compound  symmetry  method  result  experiment
tetragonal MoRbF6  P42/mcm  GGA-PBE  theoretical density 3.13 g/cm^3; E_compound − E_competing phases -70 meV atom⁻¹; cohesive energy E_c 4.44 eV per atom  -
Mn(BF4)F2  P21  r²SCAN+U+rVV10  theoretical density 3.36 g/cm^3; E_compound − E_competing phases 46 meV atom⁻¹  -
La2NbReN6  Pc  r²SCAN+rVV10  theoretical density 8.17 g/cm^3; E_compound − E_competing phases -26 meV atom⁻¹; cohesive energy E_c 6.44 eV per atom  -
RbN3  R-3m  r²SCAN  theoretical density 2.24 g/cm^3; cohesive energy E_c 3.93 eV per atom  RbN3 (tetragonal, I4/mcm): density 2.79 g/cm³ (298 K)
tetragonal CuNbTi2  P4/mmm  r²SCAN+rVV10  theoretical density 6.69 g/cm^3; E_compound − E_competing phases 81 meV atom⁻¹; cohesive energy E_c 5.19 eV per atom; total density of states (TDOS) at E_F 1.19 per eV per atom  -
triclinic AlB3O6 (aluminum metaborate)  P1  r²SCAN  theoretical density 3.12 g/cm^3; E_compound − E_competing phases 82 meV atom⁻¹; cohesive energy E_c 6.59 eV per atom  -
hexagonal PdK2Te  P63/mmc  GGA-PBE  theoretical density 4.17 g/cm^3; cohesive energy E_c 2.52 eV per atom; total density of states (TDOS) at E_F 0.04 per eV per atom  -
NaCrGe2O6  C2/c  GGA-PBE  theoretical density 4.41 g/cm^3; E_compound − E_competing phases 21 meV atom⁻¹; cohesive energy E_c 4.90 eV per atom  -